DFT results

When a surface Al atom (bonded to 3 O, and to F of the adsorbate; 0.3 Å above the adsorbate-free surface's top heavy atom) beside intact adsorbed WF6 on clean (0001) face of Al2O3 in the alpha phase (coverage 0.73 per nm²) is calculated with PBEsol ΔSCF on r2SCAN+rVV10 geometries (remark: its lab check passed, but had no case like this; partly dissociated, with a bond stretched by over 18%; its calibration, in a metal, may not carry over; at best metastable, as a reacted form is lower; a bond of the surface opens), the Al 2p3/2 binding energy (referenced to the vacuum level of the adsorbate-free surface, calibrated to one measured line) is 78.69 eV.
We ran r2SCAN ΔSCF on r2SCAN+rVV10 geometries on a surface Al atom (bonded to 6 Ni and 2 Al, and to O of the adsorbate; 0.2 Å above the adsorbate-free surface's top heavy atom) beside intact adsorbed AlMe2(OiPr) on clean (110)-oriented NiAl surface (coverage 1.08 per nm²) (remark: its lab check passed, but had no case like this; its calibration, in a metal, may not carry over) and found that its Al 2p3/2 core-level binding energy (CLBE, Fermi-level reference, aligned to one measured peak) is 72.76 eV.
We ran RPBE ΔSCF on r2SCAN+rVV10 geometries on a surface Al atom (bonded to 6 Ru and 3 Al, and to C and Ru of the adsorbate; level with the adsorbate-free surface's top heavy atom) beside intact adsorbed tricarbonyl(2,3-dimethylbutadiene)ruthenium on clean (110)-oriented RuAl surface (coverage 1.00 per nm²) (remark: its lab check passed, but had no case like this; its calibration, in a metal, may not carry over; at best metastable, as a reacted form is lower) and found that its Al 2p3/2 core-level binding energy (CLBE, Fermi-level reference, aligned to one measured peak) is 72.15 eV.